First-principles data

crystal  symmetry  system  functional  remark  result  observed
infinite-layer CaCuO₂  -  uniaxial strain ε = -1% along [100]  PBEsol  -  D(E) averaged from about 0.2 eV below to about 0.2 eV above E_F 0.174 states/eV per atom; mean Fermi velocity ⟨v_F⟩ 6.741 10⁵ m/s; strain energy per atom 0.929 meV per atom; uniaxial normal stress (compression negative) -2.621 GPa  -
tetragonal Ga₂SbP  #115  -  PET-MAD-S 1.6 (machine-learned potential)  -  volume 24 A^3/atom  -
BaAu3Si  Pm-3m  -  HSE06  -  calculated bandgap 0.0 eV  -
hexagonal PtS₂ (platinum disulfide)  #186  -  LDA  -  calculated bandgap 0.8 eV  PtS2 (P-3m1): band gap 0.95 eV (layer-type structure)
trigonal GaAsSiTe  #156  cell parameters taken from GaAsSiSe  GW (G0W0 from HSE06)  -  calculated bandgap 0.5 eV  -
BaMgPt2Si  I-4m2  -  SCAN  -  D(E) averaged from about 0.2 eV below to about 0.2 eV above E_F 0.513 states/eV per atom  -
Pb4CGe3  P-4m2  -  rev-vdW-DF2  -  volume 30 A^3/atom  -
trigonal Li₂HfCl₆ (lithium hafnium chloride)  #162  cell parameters taken from Li₂HfBr₆  HSE06+D3  -  min. optical phonon freq. at Γ (imag. as negative) 53.85 cm⁻¹  -
cubic Ba₃MgO  #221  -  LAK  -  volume 36 A^3/atom  -
monoclinic Pd₂SiGe₂  #8  -  PBEsol  -  D(E) averaged from about 0.2 eV below to about 0.2 eV above E_F 0.388 states/eV per atom  -
trigonal SrSn₂Se₃  #164  -  WC  -  E_form -1.0 eV/atom  -
Mo3S3Se2Te  Cm  -1.5% biaxial strain in the (001) plane  SCAN0  -  calculated bandgap 2.1 eV  -
hexagonal La₂Pd₂GeAs  #187  P = 2 GPa  PBEsol  -  D(E) averaged from about 0.2 eV below to about 0.2 eV above E_F 0.593 states/eV per atom  -
tetragonal YSi₂TaSe₈  #119  -  r2SCAN  doubtful  mean high-frequency relative permittivity 10.88; directionally averaged long-wavelength refractive index 3.298  -
rhombohedral Al₇P₂As₃Sb₂  #160  -  PBEsol  -  E_form -0.3 eV/atom  -
orthorhombic VMoS₄  #38  cell parameters taken from WMoS₄  r²SCAN+D3(BJ)  -  average nearest-neighbor distance ⟨d_NN⟩ 2.356 angstrom; mean V-site bond distance (CN = 6) 2.349 angstrom  -